a-InGaZnO4 obtained at a quenching rate of 3 K ps⁻¹, O atom (bonded to 3 Ga; 2.90 Å from the defect) at an O vacancy holding one H (charge +1; as H on metal; the missing O was bonded to 1 In, 1 Ga and 2 Zn; nearest metals Zn at 1.8 Å, In at 2.2 Å, Zn at 2.3 Å, Zn at 3.0 Å and Ga at 3.1 Å)
functional: DFT-r2SCAN
remark: not checked against measurements; a learned potential made the glass; without the cell's charged background, about 0.2 eV higher per unit of positive charge; with the core hole its sign may differ
initial-state oxygen 1s core-electron binding energy minus its mean value in the film without defects: -0.19 eV
initial-state chemical shift of the O 1s XPS binding energy from the same atom's defect-free value: 0.00 eV

bare r-TiO2(110) (r = rutile), etch step CH3Cl(g) → CH3 (on 1 O) + Cl (on 1 Ti) (CH3Cl breaking its C-Cl bond), 1.15 nm² cell
functional: r2SCAN+rVV10
remark: not checked against measurements; sensitive to the slab's thickness
reactant adsorption energy before reaction (negative means binding): -0.71 eV
reaction energy from the separated reactants to the product: -1.37 eV

isolated slab with 6 metal-atom layers built from bulk P42/nmc HfO2 in the (101) orientation, indexed on a 3.6 × 3.6 × 5.2 Å cell, bare, doped with 1 Ba for Hf and 1 O vacancy per 45 Å² cell, dopants in the middle layers
functional: one-shot HSE06 on r2SCAN+rVV10 orbitals and geometries
remark: not checked against measurements; includes the doped film's leaving its phase
solution energy (taking up rock-salt BaO and giving off monoclinic HfO2): -0.219 eV per Ba

gaseous IrI(CO), name: carbonyliodoiridium
functional: binary-encounter-Bethe (BEB) theory on Hartree-Fock orbitals with an ωB97M-V threshold
remark: not checked against measurements; Hartree-Fock's electronic state may differ from DFT's; a ground state's spin is unsure
electron-impact total ionization cross section (TICS) at 70 eV: 13.4 Å²
electron-impact total ionization cross section (TICS) at 100 eV: 12.8 Å²
electron-impact total ionization cross section (TICS) at 200 eV: 10.0 Å²
electron-impact total ionization cross section (TICS) at 500 eV: 5.88 Å²
electron-impact total ionization cross section (TICS) at 1000 eV: 3.57 Å²